First-principles data

| Crystal | Space group | System | Functional | Remark | Result |
|---|---|---|---|---|---|
| Sc3ZnS | Pm-3m | - | GGA-PBEsol | - | lowest zone-centre optic mode frequency (negative when imaginary) 51.38 1/cm |
| MgSe2 | R-3m | under biaxial strain of +3.6% in the (0001) plane, other dimensions fixed | PET-OMat-S (machine-learned potential) | - | lowest zone-centre optic mode frequency (negative when imaginary) 78.55 1/cm |
| ordered In1.5Ga0.5Te3 | R3 | - | r2SCAN meta-GGA | - | V/N 31.5 Å3/atom |
| Cu3Sn4 | C2/m | - | PET-OMat-S (machine-learned potential) | - | isotropic shear modulus μ (Hill approximation) 18.21 GPa; Young's modulus E in the Hill approximation 50.15 GPa; Poisson's ratio from the Hill-averaged bulk and shear moduli 0.377; polycrystalline longitudinal sound velocity 3.430 km s⁻¹; polycrystalline shear wave velocity 1.526 km s⁻¹; elastic Debye temperature θD 188.3 K |
| Cu2MnSiSe4 | I-42m | (001)-plane biaxial strain: +0.8% | r2SCAN meta-GGA | - | net spin moment 0.62 μB/atom |
| Sr2CaO3 | P-3m1 | - | r2SCAN meta-GGA | - | elastic Debye temperature θD 494.7 K |
| Mg2Al2Se3Te2 | P-3m1 | - | r2SCAN+D3(BJ) | without LO-TO splitting | top zone-centre optical mode 477 1/cm |
| TiCu3 | Pm-3m | - | BEEF-vdW | - | lowest zone-centre optic mode frequency (negative when imaginary) 125.0 1/cm |